According to r²SCAN, the 197Au Mössbauer spectrum of AcAu2In2 (space group I4/mmm) has a quadrupole splitting (Au) of -1.30 mm/s, a field gradient Vzz (Au) of -12.2 ×10²¹ V/m² and a field gradient's asymmetry (Au) of 0.00.